Calculated properties

Within r²SCAN+D3(BJ), In2PSb (space group No. 156) is found to have an average DOS within approximately ±0.4 eV of the Fermi level of 0.038 states/eV per atom. Within PBEsol, W substituting for Ti in TiB (space group Pnma) (1 in 16) is found to have an average DOS within approximately ±0.4 eV of the Fermi level of 0.487 states/eV per atom. Within PBEsol, fluorite-type Al2Cu (space group Fm-3m) is found to have an average DOS within approximately ±0.4 eV of the Fermi level of 0.287 states/eV per atom. AgPt (space group P4/mmm) was studied in revPBE (remark: doubtful), where its average DOS within approximately ±0.4 eV of the Fermi level equals 0.663 states/eV per atom.